Calculated properties

r2SCAN+U gives Li2NiHfO4 (space group P4122) a formation energy of -2.60 eV per atom.
r2SCAN predicts that orthorhombic Bi₂SiO₅ (space group Cmc2₁) has a formation energy of -1.98 eV per atom.
r2SCAN gives cubic MnFeNiSi (space group F4̄3m) a formation energy of -0.36 eV per atom.
HSE06 predicts that orthorhombic ordered BeTe₀.₂₅S₀.₇₅ (space group Pmn2₁) has a formation energy of -0.96 eV per atom.
r2SCAN predicts that rhombohedral Ba₄ZrW₂O₁₂ (space group R3̄m) has a formation energy of -3.07 eV per atom.
r2SCAN gives cubic Zn(NH₂)₂ (space group I4̄3m) a formation energy of -0.34 eV per atom. As measured, Zn(NH2)2 (I41/acd) has a formation enthalpy of -38.8 kcal/mol (298 K).
r2SCAN gives orthorhombic KLiBa₂B₁₂Se₂ (space group C222₁) a formation energy of -0.66 eV per atom.
r2SCAN predicts that triclinic Be₃₁InPTe₃₁ (space group P1) has a formation energy of -0.46 eV per atom.
r2SCAN predicts that cubic Ir₃₂ZnAl₃₁ (space group Im3̄m) has a formation energy of -1.02 eV per atom.
r2SCAN predicts that monoclinic LiLaO₂ (space group P2₁/c) has a formation energy of -3.04 eV per atom.
r2SCAN+U gives Mo31SiO47N (space group P1) a formation energy of -1.90 eV per atom.
r2SCAN+rVV10 gives orthorhombic SrTa₂Se₄ (space group Pbcm) a formation energy of -1.30 eV per atom.
r2SCAN gives BeSc2SiO6 (space group P21/c) a formation energy of -3.25 eV per atom.
r2SCAN predicts that cubic Co₂WAl (space group Fm3̄m) has a formation energy of -0.19 eV per atom.
r2SCAN+U predicts that triclinic La₁₆Ni₇VO₂₄F₁₆ (space group P1) has a formation energy of -3.39 eV per atom.
r2SCAN gives Na3Ba4O2 (space group P42/mnm) a formation energy of -1.12 eV per atom.
r2SCAN predicts that Zn4In8Se15S (space group R3m) has a formation energy of -0.72 eV per atom.
r2SCAN predicts that Sc3Mo4N8 (space group P63/mmc) has a formation energy of -1.27 eV per atom.
r2SCAN gives LiTlHgZnS4 (space group I-4) a formation energy of -0.68 eV per atom.
r2SCAN predicts that tetragonal Li₃₁CmPO₈Cl₁₅ (space group P4mm) has a formation energy of -1.96 eV per atom.
r2SCAN predicts that triclinic MgAs₂O₅ (space group P1̄) has a formation energy of -1.78 eV per atom.
r2SCAN+U gives triclinic RaHf₃V₈O₂₄ (space group P1̄) a formation energy of -2.80 eV per atom.
r2SCANh predicts that cubic Zn₁₅SnS₁₆ (space group I4̄3m) has a formation energy of -0.94 eV per atom.
r2SCAN predicts that monoclinic Li₂Ca₂SiTe (space group P2₁/c) has a formation energy of -0.91 eV per atom.
r2SCAN gives monoclinic BiAuO₂ (space group C2/c) a formation energy of -0.73 eV per atom.
r2SCAN+rVV10 predicts that rhombohedral AgBiTe₂ (space group R3̄m) has a formation energy of -0.18 eV per atom.
HSE06+D3 gives rhombohedral GeAs₂Se₄ (space group R3̄m) a formation energy of -0.13 eV per atom.
r2SCAN+rVV10 predicts that MoSi2-type OsAl₂ has a formation energy of -0.61 eV per atom.
r2SCAN gives orthorhombic YScZr₄V₆N₆ (space group Pmm2) a formation energy of -1.32 eV per atom.
r2SCAN gives tetragonal V₈Si₉As₇ (space group P4mm) a formation energy of -0.44 eV per atom.
r2SCAN predicts that tetragonal Hg₃Zn₂Be₅Te₁₀ (space group I4̄) has a formation energy of -0.39 eV per atom.
r2SCAN predicts that monoclinic NaSb(PO₄)₂ (space group C2/m) has a formation energy of -2.12 eV per atom.